Calculated properties

[BLYP] CoNi₃Cu₂Al₆ in P4mm: density of states within about 0.4 eV of the Fermi level = 0.344 states/eV per atom, spin polarisation near the Fermi level = 3.14 %, largest spin moment on one atom = 0.382 μB
[WC] Ta₃Al₂C in P4₁32, (001) slab, d_slab = 7.0 Å: work function = 4.10 eV
[HSE12] Sn₆GeSi₅ in Pm, neutral point defect Si_Sn (site 5 of 6), 24 atoms per supercell: density of states within about 0.4 eV of the Fermi level = 0.014 states/eV per atom
[HISS] Li₅CuO₄ in P1̄ (remark: doubtful): mean electron effective mass = 1.27 m_e
[PBEsol+DMFT] Ni₄ZnO₈ in R3̄m, neutral point defect Liᵢ, 26 atoms per supercell (remark: not the ground state): largest lasting moment of a d shell in the paramagnet = 1.803 μB, largest instantaneous moment of a d shell = 1.862 μB
[r2SCAN] PtNiCuAl₃ in P3m1: density of states within about 0.4 eV of the Fermi level = 0.258 states/eV per atom
[HSE06] KAuC₂ in P4/mmm, (110) slab, d_slab = 12.0 Å: surface energy = 0.14 J/m2
[HSE06+D3] InGa₅TeSe₅ in Cm, free-standing 2D crystal, layer count 1: mean distance to the nearest neighbour = 2.486 Å, height between the outermost atoms = 5.140 Å, lattice constant a = 3.857 Å, lattice constant b = 19.99 Å